DFT results

Pb<sub>2</sub>SnI<sub>6</sub> (space group #166) was studied in DFT-r2SCAN (remark: doubtful: it includes the strain energy of another functional's geometry), where its heat of formation equals -0.9 eV/atom.
Within DFT-PBEsol, YRu<sub>2</sub>Ge<sub>2</sub> (space group #139) (at the lattice parameters of CaRu<sub>2</sub>Ge<sub>2</sub>) is found to have an intrinsic resistivity at 300 K of 23 μΩ·cm.
BeP (space group #12) was studied in DFT-r2SCAN (remark: without LO-TO splitting), where its highest Γ-point phonon frequency equals 637 cm^-1.
Sc<sub>2</sub>AlF<sub>9</sub> (space group #164) was studied in r2SCAN+D3(BJ)-ATM, where its volume equals 15 Å3/atom.
Within DFT (LDA), CrRh<sub>2</sub> (space group #71) (remark: not the ground state; doubtful) is found to have a density of states N(E) averaged over approximately E<sub>F</sub> ± 0.2 eV of 1.282 states/eV per atom and an average Fermi velocity of 3.281 10⁵ m/s.
BaAu<sub>2</sub>Ga<sub>2</sub> (space group #139) was studied in SevenNet-0 (machine-learned potential), where its elastic tensor component C<sub>44</sub> equals 18.16 GPa, its Hill-averaged Poisson ratio equals 0.391, its polycrystalline P-wave velocity equals 2.885 km/s, its transverse sound velocity v<sub>t</sub> of the polycrystalline aggregate equals 1.219 km/s and its Debye temperature derived from elastic moduli equals 142.2 K.
Within DFT-r2SCAN, L12 Pt<sub>3</sub>Ni ([110]–[001] shear strain: +6.75%) is found to have a density of states N(E) averaged over approximately E<sub>F</sub> ± 0.2 eV of 1.022 states/eV per atom, an average Fermi velocity of 3.527 10⁵ m/s, an electron spin polarization in an energy window around E<sub>F</sub> of -30.79 %, a maximum local spin moment of 1.049 μ_B and a shear stress τ of 6.702 GPa.
Within DD-r2SCANH, MgZnGeS<sub>4</sub> (space group #82) (under uniaxial strain of +2.4% in the [110] direction) is found to have a theoretical minimum direct energy gap of 4.081 eV.